Computed values

Calculations on neutral lead on the bismuth site (site 1 of 2) in kochkarite (Bi4PbTe7) (36-atom cell) with PBE+D3(BJ) yield an avg. 1NN radial relaxation around the defect (+ outward, − inward) of 0.043 angstrom and a largest host-atom relaxation distance of 0.045 angstrom.
With DFT (PBE), we obtain for a neutral oxygen monovacancy (site 1 of 10) in ordered Ta0.5Nb0.5AsO5 (Pm) (28-atom cell) an avg. 1NN radial relaxation around the defect (+ outward, − inward) of 0.223 angstrom and a largest host-atom relaxation distance of 1.647 angstrom.
With DFT (PBE), we obtain for a neutral gallium monovacancy in GaAs (gallium monoarsenide) (I-4m2) (under -2% of biaxial strain in the (001) plane, 32-atom cell) an avg. 1NN radial relaxation around the defect (+ outward, − inward) of -0.287 angstrom and a largest host-atom relaxation distance of 0.305 angstrom.
Calculations on a neutral magnesium monovacancy (6-fold site) in Pd3Mg2O8 (P63mc) (26-atom cell) with DFT (PBEsol) yield an avg. 1NN radial relaxation around the defect (+ outward, − inward) of 0.059 angstrom and a largest host-atom relaxation distance of 1.155 angstrom.
Calculations on a neutral carbon monovacancy (site 1 of 2) in TaHf2C3 (Immm) (30-atom cell) with DFT (r2SCAN) yield an avg. 1NN radial relaxation around the defect (+ outward, − inward) of 0.079 angstrom and a largest host-atom relaxation distance of 0.104 angstrom.
Calculations on a neutral sulfur monovacancy in ordered MgS0.25Se0.75 (Pm) (32-atom cell) with DFT (PBEsol) yield an avg. 1NN radial relaxation around the defect (+ outward, − inward) of -0.203 angstrom and a largest host-atom relaxation distance of 0.325 angstrom.
Calculations on neutral platinum on the gold site in AuPt3 (C2/c) (32-atom cell) with DFT (PBEsol) yield an avg. 1NN radial relaxation around the defect (+ outward, − inward) of -0.015 angstrom and a largest host-atom relaxation distance of 0.027 angstrom.
With DFT (PBE), we obtain for a neutral silicon monovacancy (site 2 of 2) in ordered Sn1.5Ge0.5SiN4 (Pm) (28-atom cell) an avg. 1NN radial relaxation around the defect (+ outward, − inward) of 0.141 angstrom and a largest host-atom relaxation distance of 0.334 angstrom.
Calculations on a neutral sulfur monovacancy (next to 1 Mo and 2 W) in ordered W0.5Mo0.5S2 (Pmma) (24-atom cell) with r2SCAN+D3(BJ) yield an avg. 1NN radial relaxation around the defect (+ outward, − inward) of -0.034 angstrom and a largest host-atom relaxation distance of 0.045 angstrom.
Calculations on a neutral Sb vacancy (next to 3 Al and 1 In) in In4Al2P3Sb3 (P3m1) (36-atom cell) with DFT (PBEsol) yield an avg. 1NN radial relaxation around the defect (+ outward, − inward) of -0.434 angstrom and a largest host-atom relaxation distance of 0.474 angstrom.
Calculations on a neutral O vacancy in alpha-cristobalite SiO2 (P41212) (24-atom cell) with DFT (PBEsol) yield an avg. 1NN radial relaxation around the defect (+ outward, − inward) of -0.291 angstrom and a largest host-atom relaxation distance of 0.867 angstrom.
With DFT (PBEsol), we obtain for neutral cadmium on the zinc site (site 2 of 2) in ordered Cd0.5Zn0.5O (P3m1) (32-atom cell) an avg. 1NN radial relaxation around the defect (+ outward, − inward) of 0.166 angstrom and a largest host-atom relaxation distance of 0.174 angstrom.
Calculations on a neutral C vacancy in Ti3CN2 (I4/mmm) (30-atom cell) with DFT (PBEsol) yield an avg. 1NN radial relaxation around the defect (+ outward, − inward) of 0.095 angstrom and a largest host-atom relaxation distance of 0.144 angstrom.
Calculations on a neutral arsenic monovacancy (next to 2 B and 2 Ga) in Al2GaB2As5 (Imm2) (50-atom cell) with DFT (PBEsol) yield an avg. 1NN radial relaxation around the defect (+ outward, − inward) of -0.108 angstrom and a largest host-atom relaxation distance of 0.607 angstrom.
With PBE+D3(BJ), we obtain for a neutral selenium monovacancy (site 1 of 4) in ordered W0.75Mo0.25Se2 (Pmm2) (24-atom cell) an avg. 1NN radial relaxation around the defect (+ outward, − inward) of -0.078 angstrom and a largest host-atom relaxation distance of 0.098 angstrom.
Calculations on a neutral arsenic monovacancy (next to 4 In) in ordered Ga0.5In0.5As0.5Sb0.5 (P3m1) (36-atom cell) with DFT (PBE) yield an avg. 1NN radial relaxation around the defect (+ outward, − inward) of -0.362 angstrom and a largest host-atom relaxation distance of 0.434 angstrom.